| Crystal | System | Theory | Remark | Electric quadrupole interaction constant C_Q(⁶⁷Zn) [MHz] |
|---|---|---|---|---|
| InGaZnO₄ with an amorphous structure | Zn atom (bonded to 4 O at 1.89 to 2.22 Å), melt-quench model no. 8, without defects | LAK on r²SCAN geometries | such values missed their lab check; a learned potential made the glass | 38.0 |